Simulation summary

compound & space group & functional & remark & enthalpy of formation [eV atom⁻¹] \\
\hline
Cs2Hg3Zr2S8 & P-1 & DFT (r2SCAN) & - & -1.1 \\
tetragonal ordered Mg0.75Cd0.125Zn0.125 & I4/mmm, tetragonal & DFT-PBEsol & - & 0.0 \\
hexagonal BaCaOS & P6_3mc, hexagonal & DFT (r2SCAN) & - & -2.6 \\
YAu5 & F-43m & DFT (r2SCAN) & - & -0.5 \\
MgCdZnO3 & Imm2 & DFT-PBEsol & - & -1.7 \\
cubic BaPdF6 (barium palladium fluoride) & Fm-3m, cubic & DFT-PBEsol & - & -2.3 \\
monoclinic Pb2GeSiSe8 & C2/m, monoclinic & r2SCAN+rVV10 & - & -0.2 \\
Sn4S5O & Cm & rVV10 & - & -0.6 \\
chalcopyrite AgInS2 & I-42d, tetragonal & SOGGA & - & -0.4 \\
rhombohedral Ag2SnCdCl6 (silver tin cadmium chloride) & R3, rhombohedral & hybrid DFT (HSE06) & - & -0.9 \\
orthorhombic Zr2CuP (zirconium copper phosphide) & Amm2, orthorhombic & hybrid DFT (HSE06) & - & -0.9 \\
monoclinic Ca2Ta2O7 (calcium tantalum oxide) & C2/m, monoclinic & mBEEF & - & -3.3 \\
cubic intermetallic Nb2MoIr & Fm-3m, cubic & DFT (r2SCAN) & - & -0.3 \\
orthorhombic intermetallic AuCuGaAl & Cmme, orthorhombic & optB88-vdW & - & -0.1 \\
monoclinic In2GaAl3As4Sb2 & Cm, monoclinic & MS2 & doubtful: it includes the strain energy of another functional's geometry & -0.3 \\
orthorhombic Ge2N2O & Cmc2_1, orthorhombic & SevenNet-0 (machine-learned potential) & - & -0.6 \\